Calculated properties

r2SCAN with HSE06's shift predicts that a-Hf0.61La0.23Si0.16O1.89 (remark: a learned potential made the glass) has a calculated Tauc gap of 5.700 eV and a refractive index at 633 nm of 1.987. r2SCAN with HSE06's shift predicts that amorphous Al54Hf36La10 oxide (remark: a learned potential made the glass) has a calculated Tauc gap of 5.798 eV and a refractive index at 633 nm of 1.893. r2SCAN with HSE06's shift gives amorphous silicon aluminum oxynitride (Al/(Si+Al) = 0.46, N/(N+O) = 0.11) (remark: a learned potential made the glass) a calculated Tauc gap of 6.013 eV and a refractive index at 633 nm of 1.615. r2SCAN with HSE06's shift gives amorphous Al76Si24 oxynitride with 20% N (remark: a learned potential made the glass) a calculated Tauc gap of 5.413 eV and a refractive index at 633 nm of 1.727. r2SCAN with HSE06's shift gives amorphous silicon yttrium oxynitride (Y/(Si+Y) = 0.39, N/(N+O) = 0.29) (remark: a learned potential made the glass) a calculated Tauc gap of 4.926 eV and a refractive index at 633 nm of 1.876. r2SCAN with HSE06's shift gives a-Al0.52Si0.31B0.17O1.66 (remark: a learned potential made the glass) a calculated Tauc gap of 6.276 eV and a refractive index at 633 nm of 1.580. r2SCAN with HSE06's shift predicts that a-HfO2-Al2O3-ZrO2 (22 mol% Al2O3 and 15.9 mol% ZrO2, balance HfO2) (remark: a learned potential made the glass) has a calculated Tauc gap of 5.502 eV and a refractive index at 633 nm of 1.992. r2SCAN with HSE06's shift predicts that amorphous Hf50Zr27Si23 oxide (remark: a learned potential made the glass) has a calculated Tauc gap of 5.454 eV and a refractive index at 633 nm of 1.974. r2SCAN with HSE06's shift predicts that a-Al0.51Hf0.49O1.75 (remark: a learned potential made the glass) has a calculated Tauc gap of 5.639 eV and a refractive index at 633 nm of 1.910. r2SCAN with HSE06's shift gives a-Bi0.6Te0.4O1.7 (remark: a learned potential made the glass) a calculated Tauc gap of 3.421 eV and a refractive index at 633 nm of 2.317. r2SCAN with HSE06's shift predicts that amorphous lanthanum zirconium aluminum oxynitride (Zr/(La+Zr+Al) = 0.32, Al/(La+Zr+Al) = 0.24, N/(N+O) = 0.27) (remark: a learned potential made the glass) has a calculated Tauc gap of 3.759 eV and a refractive index at 633 nm of 2.188. r2SCAN with HSE06's shift predicts that a-Ta0.67Hf0.18Si0.15O2.33 (remark: a learned potential made the glass) has a calculated Tauc gap of 4.850 eV and a refractive index at 633 nm of 2.001. r2SCAN with HSE06's shift gives a-Si0.73Y0.22B0.05O1.86 (remark: a learned potential made the glass) a calculated Tauc gap of 6.640 eV and a refractive index at 633 nm of 1.578. r2SCAN with HSE06's shift gives amorphous Al76Y14Hf10 oxynitride with 44% N (remark: a learned potential made the glass) a calculated Tauc gap of 4.262 eV and a refractive index at 633 nm of 1.998. r2SCAN with HSE06's shift gives a-S0.33Se0.31Ge0.19As0.17 (remark: a learned potential made the glass; this method failed a lab check: Tauc gap, between like materials) a calculated Tauc gap of 2.091 eV. r2SCAN with HSE06's shift predicts that a-B0.62Ge0.2Ti0.18O1.69 (remark: a learned potential made the glass) has a calculated Tauc gap of 4.914 eV and a refractive index at 633 nm of 1.656. r2SCAN with HSE06's shift gives amorphous Si63Mg27Al10 oxide (remark: a learned potential made the glass) a calculated Tauc gap of 6.468 eV and a refractive index at 633 nm of 1.544. r2SCAN with HSE06's shift gives a-Si0.4B0.36Ba0.24O1.58 (remark: a learned potential made the glass) a calculated Tauc gap of 6.414 eV and a refractive index at 633 nm of 1.581. r2SCAN with HSE06's shift gives a-As0.44Se0.31Ge0.25 (remark: a learned potential made the glass; this method failed a lab check: Tauc gap, between like materials) a calculated Tauc gap of 0.994 eV. r2SCAN with HSE06's shift predicts that amorphous silicon aluminum oxynitride (Al/(Si+Al) = 0.09, N/(N+O) = 0.81) (remark: a learned potential made the glass) has a calculated Tauc gap of 4.947 eV and a refractive index at 633 nm of 1.949. r2SCAN with HSE06's shift gives a-La0.71Si0.29O1.65 (remark: a learned potential made the glass) a calculated Tauc gap of 5.475 eV and a refractive index at 633 nm of 1.934. r2SCAN with HSE06's shift gives a-Al0.31Ti0.3Hf0.28Sr0.11O1.74 (remark: a learned potential made the glass) a calculated Tauc gap of 4.405 eV and a refractive index at 633 nm of 2.016. r2SCAN with HSE06's shift predicts that amorphous Ge21Sb18Te61 (remark: a learned potential made the glass; this method failed a lab check: Tauc gap, between like materials) has a calculated Tauc gap of 0.583 eV. r2SCAN with HSE06's shift predicts that amorphous Si86Ca14 oxynitride with 64% N (remark: a learned potential made the glass) has a calculated Tauc gap of 4.960 eV and a refractive index at 633 nm of 1.883.